First-principles data

compound	space group	case	method	remark	result
interstitial H near the a-HfO₂/a-InGa₃Zn₂O₈ interface	-	0.6 Å into the amorphous InGa3Zn2O8 from interface 2, bonded to 1 O at charge +1, bonded to 1 Ga + 1 Hf at charge -1	HISS	one site in one model; one charge is only metastable; the glass itself may hold the carrier; the same calculation in HSE06 missed its lab check	+1/-1 trap level above the valence band edge of amorphous InGa₃Zn₂O₈ 3.96 eV
Pt(111) without adsorbates	-	one impact of a neutral 4 eV Xe atom, incident at 45° from the normal, on a line that passes 1.63 Å from Pt at the top and 1.95 Å from Pt at the top, slab at 0 K	r2SCAN molecular dynamics	one trajectory, not a mean	final KE of the retained atoms (t = 520 fs) 0.50 eV; net potential energy gained by the end of the 520 fs simulation 0.61 eV; energy dissipated by the damping representing the surrounding solid by the end of the 520 fs run 0.52 eV
an isolated pair of neutral Si and Sb atoms	-	lowest electronic state found, classical scattering by the repulsive part of the potential, by centre-of-mass energy	scalar-relativistic MP2	not checked against measurements; the basis may hold a barely bound electron too tightly	momentum transfer cross-section σ_mt at a collision energy of 3000 eV 0.591 Å²
Pt2Al3	P-3m1	r2SCAN structure	r2SCAN + SOC + Boltzmann transport with a constant mean free path	not checked against measurements	transverse orbital magnetoresistance Δρ/ρ at Bλ = 100 T nm (averaged over three axes) 0.35 %; transverse orbital magnetoresistance Δρ/ρ at Bλ = 1000 T nm (averaged over three axes) 14 %; orbital magnetoresistance with field parallel to current (average of three axes, B times mean free path = 100 T nm) 0.12 %; orbital magnetoresistance with field parallel to current (average of three axes, B times mean free path = 1000 T nm) 3.7 %
AlCl2 adsorbed on Cu(111)	-	-	rev-vdW-DF2	-	net adsorbate charge (Bader partitioning of the electron density) 0.37 e; ΔΦ (after minus before adsorption) at one adsorbate per 0.9 nm² 0.51 eV; largest harmonic frequency of the adsorbed species 520 cm-1
SiO₂ on the {0001} faces of 4H-SiC (structural model 3)	-	interstitial C (charge 0; 0.4 Å into the amorphous SiO2 from the interface at the C face (000-1) of 4H-SiC; nearest its centre are C at 0.0 Å, O at 1.3 Å and C at 1.4 Å) in a stack	PBEsol on HSE06 geometries	atoms' shifts narrowly missed their lab check; one small model of the interface; a lower structure may be missing	initial-state contribution to the defect-induced O 1s binding-energy shift of an atom 1.3 Å from the defect's center 1.16 eV; initial-state contribution to the defect-induced C 1s binding-energy shift of an atom 1.4 Å from the defect's center -1.01 eV; initial-state contribution to the defect-induced Si 2p binding-energy shift of an atom 2.1 Å from the defect's center 0.06 eV; initial-state contribution to the defect-induced Si 2p binding-energy shift ΔE_B of an individual atom 2.5 Å from the defect center (algebraically lower of 2 distinct shifts at that distance) -0.03 eV; defect-induced Si 2p XPS binding energy shift in the initial-state approximation for the one atom of the higher-valued of 2 types located 2.5 Å from the center of the defect 0.06 eV; initial-state contribution to the defect-induced O 1s binding-energy shift of an atom 2.5 Å from the defect's center -0.56 eV
low-density non-crystalline InGaZnO₄ (mass density 4.75 g/cm³)	-	Ga atom (bonded to 4 O at 1.81 to 1.90 Å), defect-free, quenched sample 5	HSE06 on r2SCAN geometries	such values missed their lab check; a learned potential made the glass	nuclear quadrupole coupling constant C_Q of ⁷¹Ga 19.4 MHz
gaseous SeI3	-	name: selenium triiodide	ωB97X-D3(BJ)	-	ZPE 0.045 eV
monoclinic (P21/c) Hf0.5Zr0.5O2 with Sn on 6.25% of the cation sites	-	stress-free, one quasi-random Hf15Zr15Sn2O64 cell	r2SCAN	not checked against measurements	total energy relative to the ferroelectric orthorhombic phase (Pca21) -50.9 meV per formula unit
reaction of HF(aq) with the low-k SiOCH model cluster Si(CH₃)₂(OH)-OH that cleaves the Si–O bond	-	3 further explicit waters, etchant at 1 mol/L, associative path	DLPNO-CCSD(T)/CBS//B3LYP-D4 plus ωB97M-V/SMD solvation	this method missed its lab check	Gibbs free energy barrier at 25 °C (largest rise from the reactants or any preceding minimum) 98.7 kJ/mol; log10 of the Eyring rate constant per bond (s⁻¹) at 25 °C and 1 M etchant -4.5
reaction Ni(CH2CHCH2)Cp(g) + 2 SiH4(g) → NiSi2(s) + CpH(g) + CH3CHCH2(g) + 3 H2(g)	-	-	ωB97M-V with measured sublimation enthalpies and rev-vdW-DF2's formation energy of the solid	this method missed its lab check	enthalpy of reaction at 298 K -2.93 eV
Al(MeCp)(CH3)2 adsorbed on Al/Sc-terminated Al3Sc(111)	-	-	rev-vdW-DF2	this method missed its lab check; some starts fell apart, so it may be short-lived	adsorption energy E_ads (negative = bound) -1.54 eV; formation energy referenced to solid Al and gas-phase CH₄ and H₂ 6.07 eV
Mo(110) slab with adsorbed atomic Si	-	-	rev-vdW-DF2	-	net adsorbate charge (Bader partitioning of the electron density) -0.31 e; ΔΦ (after minus before adsorption) at one adsorbate per 1.12 nm² 0.05 eV; largest harmonic frequency of the adsorbed species 319 cm-1
Ge-doped polar orthorhombic ZrO₂ (Pca2₁) with Ge on 9.38% of cation sites	-	stress-free, one quasi-random Zr29Ge3O64 cell	HSE06 on r2SCAN+rVV10 geometries	not checked against measurements; the polar phase is strongly distorted	computed bandgap energy (counting any defect levels) 5.6 eV
gas-phase dissociative ionization e⁻ + tBuCl → tBu + Cl⁺ + 2 e⁻	-	parent molecule: tert-butyl chloride	r2SCAN-D4//ωB97X-D3(BJ)	-	thermochemical threshold at 0 K 16.40 eV
an O vacancy near the interface of Al2O3 on 4H-SiC(0001)	-	5.4 Å into the amorphous Al2O3 from interface 1, the Si face, (0001), of 4H-SiC against Al2O3, at a site bonded to 3 Al, Fermi level at the VBM of 4H-SiC, against O2 molecules	HISS	one site in one model; includes a wider rearrangement of the stack; a lower structure may be missing; not checked against measurements	ΔE_f, charge state +2 5.60 eV
IrCl adsorbed on the Ir(111) surface precovered with 9.7 × 10^14 O atoms/cm²	-	1.03 nm² cell	RPBE//rev-vdW-DF2	the same calculation in rev-vdW-DF2 missed its lab check on clean surfaces; the layer rearranges into a higher form than its reference, and a lower one may exist; the search may have missed a lower arrangement of the layer	formation energy referenced to solid Ir and gas-phase HCl and H₂ 0.34 eV; change in adsorption energy relative to the clean surface (positive = weaker binding) 0.23 eV
gas-phase reaction MoCl5 + H2O → MoCl4(OH) + HCl	-	-	CCSD(T)//PBE0-D3(BJ)	not checked against measurements	ΔH(298 K) of reaction -4.4 kJ/mol
surface-bound SiF₂N(CH₃)₂ on silicon-terminated TaSi₂(101̄2)	-	-	r2SCAN+rVV10//rev-vdW-DF2	the same calculation in rev-vdW-DF2 missed its lab check	formation energy with gas-phase CH₄, NH₃, SiH₄, HF and H₂ molecules as reference -2.82 eV
monoclinic ZrO₂(1̄11), hydroxylated (4.5 bridging OH per nm²)	-	MoO2Cl2 adsorbed on a full inhibitor layer of trimethoxy(propyl)silane (bound by Si(nPr)(OMe)3 + H* → SiC5H13O2* + CH4O; 2.3 per nm²), less one molecule per cell,, 1.33 nm² cell	transition-state theory on r2SCAN+rVV10	not checked against measurements; with estimated vibrations	Arrhenius activation energy of molecular desorption at 400 °C 2.44 eV; log10 of the pre-exponential factor for molecular desorption in s⁻¹ at 400 °C 18.7; base-10 logarithm of the rate constant for desorption of the intact molecule in s⁻¹ at 250 °C -4.9; base-10 logarithm of the rate constant for desorption of the intact molecule in s⁻¹ at 400 °C 0.4; base-10 logarithm of the rate constant for desorption of the intact molecule in s⁻¹ at 550 °C 3.7
initially uncovered monoclinic-phase HfO₂ (1̄11) facet following adsorption of 5.3 HBr per square nanometre	-	1.31 nm² cell	r2SCAN+rVV10	a rebuilt layer, which a real surface needn't reach	mean Bader charge before modification of surface Hf bonded to 1 Br of the added atoms 2.69 e; avg. Bader partial charge, surface Hf carrying 1 added Br, after modification 2.68 e; mean d(Hf–O) of intact back bonds, pre-modification, surface Hf receiving 1 added Br 2.133 Å; mean Hf–O back-bond length after modification, intact back bonds of surface Hf bonded to 1 added Br 2.138 Å
CoAl	Pm-3m	free-standing 1.2 nm thick (110) film, 6 atomic layers, with 8.9 F atoms/nm² adsorbed in an ordered layer on the top face	PBEsol	not checked against measurements	adsorption energy per F atom relative to ½ F₂ (negative = bound, no ZPE) -3.72 eV
Rh₅Ge₃	Pbam, #55	r2SCAN structure, axes c < a < b	LAK	-	G/A (ballistic) across (001) 0.427 ×10¹⁵ S/m²; G/A (ballistic) across (100) 0.395 ×10¹⁵ S/m²; G/A (ballistic) across (010) 0.301 ×10¹⁵ S/m²; G/A (ballistic) across (110) 0.373 ×10¹⁵ S/m²; G/A (ballistic) across (101) 0.419 ×10¹⁵ S/m²; G/A (ballistic) across (011) 0.418 ×10¹⁵ S/m²
gaseous Fe(CO)3(N2)	-	name: tricarbonyl(dinitrogen)iron	ωB97M-V//ωB97X-D3(BJ)	not checked against measurements	vertical ionization energy 7.51 eV; adiabatic electron affinity (AEA) 1.47 eV; anion vertical detachment energy 1.98 eV
the aqueous cleavage of the Si-H bond of Si(OH)2F-H by water	-	3 further explicit waters, in pure water, associative path	r2SCAN-D4/SMD//B3LYP-D4	this method missed its lab check	Gibbs free energy barrier at 25 °C (largest rise from the reactants or any preceding minimum) 61.2 kJ/mol; common logarithm of the transition-state theory (TST) rate per bond per second in pure water at 25 °C 2.1
reaction of [Co(H₂O)₆]²⁺ with C₆H₅O⁻ in water to give [Co(C₆H₅O)(H₂O)₅]⁺ and H₂O	-	ligand, in any protonation state: phenolate	PBE0-D3(BJ)/SMD//B3LYP-D4 with 12 explicit outer waters	the same calculation in ωB97M-V/SMD missed its lab check; the method's mean absolute error on like measurements is 2.2 log units	log₁₀ K_bind (25 °C) 3.9
amorphous SiO₂ surface with an OH density of 4.1 nm⁻²	-	reaction O-H* + SiHCl3 → O-SiCl3* + H2, 1.45 nm² cell	r2SCAN+rVV10	one patch of a glass that a learned potential made; the slab has a lower form	H-H separation at the saddle point (bond formed in the reaction) 1.46 Å; d_TS(Si–O) of the bond formed in the reaction 1.73 Å; d_TS(H–O) of the bond formed in the reaction 1.07 Å; O-H interatomic distance at the TS geometry (shorter of two bonds broken in the reaction) 1.00 Å; oxygen–hydrogen distance in the transition state for the longer of the two such bonds broken in the reaction 1.39 Å; d_TS(Si–H) of the bond cleaved in the reaction 1.53 Å
a-InGaZnO (In:Ga:Zn = 1:3:6)	-	O atom (neighbours Ga at 1.82 Å (which has 4 O), Ga at 1.86 Å (3 O), Zn at 1.99 Å (4 O); 2.97 Å from the defect) at an O vacancy holding one H (charge 0; as H on metal; the missing O was bonded to 1 In, 2 Ga and 1 Zn; nearest metals Ga at 1.7 Å, Ga at 1.9 Å, Zn at 1.9 Å, In at 2.6 Å and Ga at 3.2 Å)	HSE06 on r2SCAN geometries	not checked against measurements; a learned potential made the glass; this form is never the stable one in HSE06	A_iso(¹⁷O) -45.6 MHz; ¹⁷O hyperfine tensor eigenvalue closest to zero -30.8 MHz; principal ¹⁷O hyperfine coupling constant of intermediate magnitude -31.2 MHz; ¹⁷O hyperfine coupling A_zz (largest-magnitude principal value) -74.9 MHz
monoclinic (P21/c) ZrO2 with Sr on 3.12% of the cation sites and compensating vacancies on 1.56% of the O sites	-	stress-free, one quasi-random Zr31SrO63 cell	PBEsol	-	ε_r^S (static, mean) 20.7; lowest principal static κ at fixed strain 17.2; intermediate principal low-frequency dielectric constant at constant strain, ionic plus electronic 21.8; largest principal static dielectric constant at fixed strain 23.2
BN	F-43m	interstitial As, charge -1	HSE06	from a small supercell, whose images affect the defect strongly	smallest eigenvalue of the on-site force-constant matrix of As 39.8 eV/Å²; intermediate principal on-site spring constant k_mid of arsenic 50.8 eV/Å²; largest eigenvalue of the on-site force-constant matrix of As 53.6 eV/Å²
Mo(CO)₃(ads) → Mo(CO)₂(ads) + CO(ads) on hexagonal MoSi₂(101̄1) (Si termination)	-	-	optB88-vdW//rev-vdW-DF2	this method puts whole depositions too far uphill; the surface itself rearranges	reaction energy relative to isolated adsorbed species, without coadsorbate interactions 0.50 eV
gaseous GeCl	-	name: chlorogermylidyne radical	ωB97X-D3(BJ)	-	distance between Ge and Cl 2.168 Å